| formula | symmetry | case | functional | remark | result |
|---|---|---|---|---|---|
| CaYSeS | #123 | 3 + 3 superlattice | rMS-RPBEl | doubtful: it includes the strain energy of another functional's geometry | E_form -1.92 eV/atom |
| TiMgGa | #194 | - | DFT-r2SCAN | - | crystal density 4.624 g/cc; mean distance to the closest neighbouring atom 2.702 Å; a-axis lattice constant 4.466 Å; cell parameter along the c axis 5.899 Å; mean nearest-neighbour (NN) distance of magnesium for a coordination number of 3 2.579 Å |